First-principles data

crystal & space group & case & method & remark & result \\
\hline
unmodified cobalt (0001) & - & ordered monolayer of the thiol C6H5F9S (R-SH → RS* + ½ H2, R = 1H,1H,2H,2H-perfluorohexyl), molecules packed at 2.72 per nm², 1 to a cell & optB88-vdW on rev-vdW-DF2 geometries & not checked against measurements; uncertain by about 0.2 μB & spin moment of the ferromagnetic slab after coating minus that before -0.7 μB per molecule \\
hydrogen interstitial (H_i) in a-In-Sn-Zn-O with In:Sn:Zn = 1:1:1 & - & E$_F$ at the CBM, referenced to ½H$_2$ & HSE06 (relaxed in HSE06) & a learned potential made the glass; not checked against measurements & standard deviation of the defect formation energy across sites (q = +1) 0.18 eV; standard deviation of E$_{form}$ across sites for q = -1 (only the hydride included at q = -1) 0.54 eV \\
Ni & No. 225 & diffusion of the Si$_{Ni}$-V$_{Ni}$ complex, path: the lowest for long-range travel & PBEsol & - & barrier height for migration 1.07 eV \\
As on the Ga site near the interface of Al$_2$O$_3$ on As-terminated In$_{0.5}$Ga$_{0.5}$As(001) & - & 5.4 Å into the In0.5Ga0.5As from interface 2, the lower As-terminated (001) face of In0.5Ga0.5As against Al2O3, at a site bonded to 4 As, Fermi level at the VBM of In0.5Ga0.5As, against grey As and α-Ga & HSE06 & one site in one model; a hybrid's energy for a metal is a doubtful reference; not checked against measurements & formation energy (q = +2) 1.70 eV; formation energy (q = +1) 1.76 eV; formation energy (q = 0) 2.07 eV; formation energy (q = -1) 3.18 eV \\